crystal	case	method	remark	log10 of the pseudo-first-order Eyring rate constant per bond in s⁻¹ at 80 °C and 1 mol/L etchant	log10 of the pseudo-first-order Eyring rate constant per bond in s⁻¹ at 160 °C and 1 mol/L etchant
aqueous cleavage of the Si-O bond of SiF3-OAs(OH)2 (a cluster model of arsenic-doped oxide) by acid hydrolysis with H3O⁺	microsolvated by 3 extra waters, 1 mol/L etchant, associative route	ωB97M-V/C-PCM//B3LYP-D4	this method missed its lab check; the change with temperature is unreliable; probably too high, as the hydronium must stay beside the bond	0.2	0.3